{"formula": "methylated amorphous SiO2 (a model of SiOCH), with 2.8 Si-CH3 and 1.4 OH per nm², carrying the product of O-H* + CoCp(CO)2 → O-Co(CO)2* + CpH", "case": "reaction Co(CO)2* + H2 → CoH(CO)2* + H* (with that H on an atom that held the fragment), 1.45 nm² supercell", "xc": "r2SCAN+rVV10", "remark": "one patch of a glass that a learned potential made; the slab may have a lower form", "newly formed H-O bond length in the product [Å]": 0.96, "newly formed Co-H bond length in the product [Å]": 1.51}
{"formula": "a-HfO2 slab with 6.7 surface OH per nm²", "case": "reaction C6H5FN* + H* → FC6H4NH2 at a full inhibitor layer of FC6H4NH2 (bound by FC6H4NH2 + OH* → C6H5NF* + H2O; 3.3 per nm²), 1.19 nm² supercell", "xc": "ωB97M-V//r2SCAN+rVV10", "remark": "r2SCAN+rVV10 missed its lab check on layers' densities and losses; one patch of a glass that a learned potential made", "energy barrier to reaction [eV]": 1.29, "reaction energy with products adsorbed [eV]": 0.72, "reaction energy including product desorption [eV]": 1.78, "energy of desorption of the volatile product [eV]": 1.07}
{"formula": "bare W(110) surface", "case": "reaction AlEt3 → C6H14Al* + H* (by C-H scission; AlEt3 = triethylaluminium) at a full inhibitor layer of butanethiol (bound by BuSH → C4H9S* + ½ H2; 6.1 per nm²), less one molecule per cell,, 1.48 nm² supercell", "xc": "optB88-vdW//r2SCAN+rVV10", "remark": "not checked against measurements; from a constrained structure, not a true saddle; the inhibitors move aside, over an unknown barrier; the reference layer relaxed to a lower form; the top may be a constrained point on the way into the layer", "saddle-point energy relative to the isolated reactants [eV]": 0.71, "TS energy on the inhibited surface relative to that on the uninhibited surface, each at its best site [eV]": 2.45}
{"formula": "bare Ru(0001) surface", "case": "reaction Ru(acac)2(CO)2 → Ru(acac)2(CO)* + CO* (Ru(acac)2(CO)2 = bis(acetylacetonato)dicarbonylruthenium) at a full inhibitor layer of butanethiol (bound by BuSH → C4H9S* + ½ H2; 5.7 per nm²), less one molecule per cell,, supercell area 1.57 nm², p_gas = 10 Pa", "xc": "transition-state theory on optB88-vdW//r2SCAN+rVV10", "remark": "not checked against measurements; a higher saddle may lie on the way; a product has no bond to the surface, and might desorb; from a constrained structure, not a true saddle; other bonds change too; the inhibitors move aside, over an unknown barrier; the product can fall back, so it assumes a further step that takes 1 s; with estimated vibrations", "log₁₀ of the net reaction rate per surface site (s⁻¹) at 150 °C, side reactions ignored": -34.0, "log₁₀ of the net reaction rate per surface site (s⁻¹) at 250 °C, side reactions ignored": -30.5, "log₁₀ of the net reaction rate per surface site (s⁻¹) at 350 °C, side reactions ignored": -28.1}
{"formula": "TiN(111), with a full layer of F in the places of the next N", "case": "reaction F* + MoOCl4 → Cl* + MoOFCl3, 0.93 nm² cell", "xc": "r2SCAN+rVV10", "remark": "a structure isn't fully relaxed; other bonds change too; the product isn't quite the equation's", "newly formed Cl-Ti bond length in the product [Å]": 2.19}
{"formula": "β-Si3N4(0001) with surface group densities of 6.0 nm⁻² (OH) and 6.0 nm⁻² (NH)", "case": "reaction O-H* + Mo(PhEt)2 → O-Mo(PhEt)(PhEt·H)* (Mo(PhEt)2 = bis(ethylbenzene)molybdenum), supercell area 1.50 nm², p_gas = 10 Pa", "xc": "transition-state theory on optB88-vdW//r2SCAN+rVV10", "remark": "r2SCAN+rVV10 missed its lab check on sticking probabilities; a lower path may exist; the product can fall back, so it assumes a further step that takes 1 s; the slab has a lower form", "log₁₀ of the net reaction rate per surface site (s⁻¹) at 150 °C, side reactions ignored": -9.5, "log₁₀ of the net reaction rate per surface site (s⁻¹) at 250 °C, side reactions ignored": -10.6, "log₁₀ of the net reaction rate per surface site (s⁻¹) at 350 °C, side reactions ignored": -11.3, "log₁₀ of the net reaction rate per surface site (s⁻¹) at 450 °C, side reactions ignored": -11.8}
{"formula": "bare Cu(111)", "case": "reaction Ru(EtCp)(dmpd) → C14H19Ru* + H* (by C-H scission; Ru(EtCp)(dmpd) = (2,4-dimethylpentadienyl)(ethylcyclopentadienyl)ruthenium) at a full inhibitor layer of butanethiol (bound by BuSH → C4H9S* + ½ H2; 6.1 per nm²), less one molecule per cell,, 1.48 nm² cell, gas at 10 Pa", "xc": "transition-state theory on rev-vdW-DF2//r2SCAN+rVV10", "remark": "not checked against measurements; a product has no bond to the surface, and might desorb; an unconfirmed saddle; with estimated vibrations", "log₁₀ of the net reaction rate per surface site (s⁻¹) at 150 °C, side reactions ignored": -33.3, "log₁₀ of the net reaction rate per surface site (s⁻¹) at 250 °C, side reactions ignored": -27.2, "log₁₀ of the net reaction rate per surface site (s⁻¹) at 350 °C, side reactions ignored": -22.9}
{"formula": "amorphous Al2O3 with 7.2 OH per nm², carrying the product of O-H* + Ru(acac)2(CO)2 → O-Ru(acac)(CO)2* + Hacac", "case": "H2 adsorbed, 2.22 nm² supercell", "xc": "rev-vdW-DF2//r2SCAN+rVV10", "remark": "not checked against measurements; one patch of a glass that a learned potential made; the slab has a lower form", "molecular ΔE_ads (negative for binding) [eV]": -0.65}
{"formula": "(0001) surface of wurtzite CoO bearing 5.7 bridging OH groups per square nanometre, representing cobalt native oxide", "case": "reaction O-H* + SiMe2(NMe2)2 → O-SiMe2(NMe2)* + HNMe2 (SiMe2(NMe2)2 = bis(dimethylamino)dimethylsilane), 1.40 nm² supercell", "xc": "optB88-vdW//r2SCAN+rVV10", "remark": "r2SCAN+rVV10 missed its lab check on barriers; a lower path may exist; this method nearly closes the oxide's gap", "saddle-point energy relative to the isolated reactants [eV]": -0.17}